Computed values

| formula | symmetry | measured | theory | result |
|---|---|---|---|---|
| RbLiMg3O4 | Cm, no. 8 | - | BEEF-vdW | ΔE_f -2.34 eV per atom |
| ordered chalcopyrite zinc tin diphosphide | - | band gap = 1.66 eV (chalcopyrite, at Γ) | HSE06 | computed smallest direct gap 1.678 eV |